DFT results

At the HSE06 on r²SCAN geometries level, an In atom (neighbours O at 2.07, 2.07, 2.10, 2.12 and 2.48 Å; nearest metal In at 2.98 Å; 2.34 Å from the defect) at interstitial H (charge +1; as a hydroxyl; nearest metals In at 2.3 Å, Ga at 2.4 Å, In at 2.5 Å, Ga at 2.6 Å and Ga at 2.9 Å) in InGaZnO4 in the amorphous state (remark: such values missed their lab check, which had only other elements; a learned potential made the glass) shows a quadrupole coupling C_Q of ¹¹⁵In of -258 MHz and a field-gradient asymmetry η of 0.37.